## NaLiY2Se4(0 1 0) surface in C2/m, monoclinic, film thickness 4.1 Å
DFT-PBEsol results
electron affinity: 2.80 eV

## SnPS3 in R-3, rhombohedral, free-standing 2D crystal, thickness of 2 layers
DFT (LDA) results
electron affinity: 4.22 eV

## InGaZnO4(11-20) surface in R3m, rhombohedral, film thickness 5.0 Å
PBEsol+D3(BJ) results
electron affinity: 4.61 eV

## MgZn3O4(11-20) surface in P3m1, trigonal, film thickness 8.1 Å
DFT-PBEsol results
electron affinity: 4.19 eV

## Al5InP6(0 1 0) surface in Cm, monoclinic, film thickness 11.7 Å
DFT-PBE results
electron affinity: 4.43 eV

## CdTeMoO6 in P-421m, sheet, 1 layer
r2SCAN+D3(BJ)-ATM results
electron affinity: 4.68 eV

## Ga5P2As3 in Imm2, (100) surface, 3.9 Å film
DFT-r2SCAN results
electron affinity: 3.59 eV

## SnSe2(0 0 1) surface in Fd-3m, cubic, film thickness 11.1 Å
HSE06@PBE results
electron affinity: 5.28 eV
lab value: SnSe2 (P-3m1): electron affinity 5.18 eV (n-type)

## tetragonal TlInSe2 in I4/mcm, (101) surface, 10.4 Å film
DFT (LDA) results
electron affinity: 3.73 eV

## Sr2MgB2O6(1 0 0) surface in C2/m, monoclinic, film thickness 12.0 Å
DFT-PBEsol results
electron affinity: 1.08 eV

## rhombohedral BiAlO3(11-20) surface, film thickness 5.4 Å
HSE06@PBE results
electron affinity: 2.43 eV

## Sb4Se3Te3, free-standing 2D crystal
r2SCAN+D3(BJ) results
remark: doubtful
electron affinity: 4.35 eV